Calculated properties

Crystal & Space group & System & Method & Result \\
\hline
MgCd2Se3 & Cmc21 & - & WC & lowest zone-center optical phonon frequency (negative if imaginary) 33.14 cm^-1 \\
At$_{3}$CsRb$_{2}$ & P-3m1, No. 164 & - & GGA-PBEsol & Debye temperature from elastic wave velocities 84.15 K \\
LaCoIrGe2 & I-4m2 & - & HISS & computed VBM–CBM gap 0.00 eV \\
Hg$_{2}$MgSTe$_{2}$ & P3m1, No. 156 & - & GGA-PBEsol & shear modulus (VRH average) 13.92 GPa; isotropic Young's modulus in the Voigt–Reuss–Hill (VRH) scheme 37.71 GPa; elastic constant C$_{11}$ 67.66 GPa; elastic constant C$_{12}$ 34.68 GPa; elastic constant C$_{13}$ 28.51 GPa; elastic constant C$_{33}$ 68.81 GPa \\
intermetallic VCu$_{3}$ & I4/mmm, No. 139 & - & HSE & volume 12.1 Å3/atom \\
Al3NAs2 & I-4m2 & +3% biaxial strain in the (001) plane & GGA-PBEsol & volume 18.0 Å3/atom \\
Zr4CN3 & R-3m & +1.5% shear strain between [0001] and [1-100] & r²SCAN & average distance from each atom to its closest neighbor 2.292 Å; shortest C–neighbor distance in the first coordination shell 2.299 Å; maximum first-shell C–neighbour separation r$_{max}$ 2.314 Å \\
Ag3Ga & Pm-3m & - & r²SCAN & bulk elastic modulus 98 GPa \\